Computed values

Compound, Theory, Remark, Result
amorphous Sb25Ge11Te64, r2SCAN with HSE06's shift, "a learned potential made the glass; this method failed a lab check: Tauc gap, between like materials", calculated Tauc gap 0.584 eV
amorphous S0.48Ge0.47Te0.05, r2SCAN+rVV10, a learned potential made the glass, mass density 3.771 g/cc; E-modulus 32.6 GPa; mean coordination 2.92; mean bond distance 2.379 Å; ΔEf -0.168 eV per atom
amorphous Ge0.34Se0.3Te0.26S0.1, r2SCAN with HSE06's shift, a learned potential made the glass, refractive index at 1550 nm 3.129
amorphous Hf58Sr42 oxide, r2SCAN with HSE06's shift, a learned potential made the glass, calculated Tauc gap 5.43 eV; refractive index at 633 nm 1.925
"amorphous indium gallium zinc oxide (Ga/(In+Ga+Zn) = 0.35, Zn/(In+Ga+Zn) = 0.26)", r2SCAN+rVV10, a learned potential made the glass, mass density 6.090 g/cc; E-modulus 105 GPa; mean coordination of the cations 4.92; mean bond distance 2.033 Å; ΔEf -1.80 eV per atom
amorphous Si0.52La0.25Ba0.23O1.65, r2SCAN with HSE06's shift, a learned potential made the glass, refractive index at 633 nm 1.704
amorphous Si0.46S0.4Te0.14, r2SCAN with HSE06's shift, "a learned potential made the glass; this method failed a lab check: Tauc gap, between like materials", calculated Tauc gap 2.11 eV
amorphous Cu0.72W0.16Zr0.12, DFT-r2SCAN, a learned potential made the glass, mass density 10.37 g/cc; mean coordination 12.2; mean bond distance 2.681 Å; ΔEf 0.147 eV per atom
amorphous As31Se69, DFT-r2SCAN, a learned potential made the glass, static dielectric constant 10.6
amorphous Se0.59Te0.21Ge0.2, DFT-r2SCAN, a learned potential made the glass, static dielectric constant 11.5
amorphous Hf53La26Ti12Si9 oxide, r2SCAN+rVV10, a learned potential made the glass, mass density 7.424 g/cc; E-modulus 119 GPa; mean coordination of the cations 6.30; mean bond distance 2.186 Å; ΔEf -3.65 eV per atom
amorphous Se0.45Sb0.21As0.2In0.14, r2SCAN with HSE06's shift, "a learned potential made the glass; this method failed a lab check: Tauc gap, between like materials", calculated Tauc gap 0.981 eV
amorphous yttrium hafnium aluminum oxynitride (Y0.61Hf0.23Al0.16O0.893N0.481), DFT-r2SCAN, a learned potential made the glass, static dielectric constant 18.9
amorphous Ti0.36Al0.34Hf0.3O1.83, r2SCAN+rVV10, a learned potential made the glass, mass density 5.589 g/cc; E-modulus 139 GPa; mean coordination of the cations 5.51; mean bond distance 1.964 Å; ΔEf -3.40 eV per atom
amorphous B8NH (mass density 2.234 g cm⁻³), r2SCAN+rVV10, a learned potential made the glass, E-modulus 280 GPa; mean coordination 5.30; mean bond distance 1.739 Å; ΔEf 0.00695 eV per atom; p 1.7 GPa
amorphous Te0.59S0.23Sb0.12Si0.06, r2SCAN+D3, a learned potential made the glass, formation energy E_f -0.0878 eV per atom